Q: What does DD-PBE0 on HSE06 geometries give for an Os atom occupying a Ti lattice site (Os_Ti) in rutile TiO2 in No. 136 (charge +3, spin 1/2, about D2h symmetry, nucleus: Os with 6 O at 1.84 to 1.88 Å, part of the defect and with the most spin) (remark: transition-metal guests' couplings missed their lab check; much of the isotropic part may be the PAW potential's error; the PAW potential made test molecules' isotropic parts too large; the orbital term is left out, and may be large; the isotropic part lacks core polarization)?
A: The ¹⁸⁹Os isotropic hyperfine coupling constant is -296 MHz.

Q: What does DD-PBE0 on HSE06 geometries give for an Os atom occupying an Al lattice site (Os_Al) in α-Al2O3 (charge +3, spin 1, about C1 symmetry, nucleus: Os with 6 O at 1.83 to 1.96 Å, part of the defect and with the most spin) (remark: transition-metal guests' couplings missed their lab check; much of the isotropic part may be the PAW potential's error; the PAW potential made test molecules' isotropic parts too large; the orbital term is left out, and may be large; the isotropic part lacks core polarization)?
A: The ¹⁸⁹Os isotropic hyperfine coupling constant is -390 MHz.